{"formula": "AlN", "case": "N_Al defect, charge +3, spin 1/2, about Cs symmetry, nucleus: N with 3 N at 1.31 to 1.38 Å, part of the defect, 2.82 Å from the atom with the most spin", "xc": "DFT-HSE06", "¹⁴N A-tensor eigenvalue of smallest magnitude [MHz]": 1.22, "intermediate-magnitude principal value of the ¹⁴N hyperfine tensor [MHz]": 1.22, "principal ¹⁴N hyperfine coupling constant of largest magnitude [MHz]": 2.75, "core contribution to A_iso(¹⁴N) [MHz]": -0.22}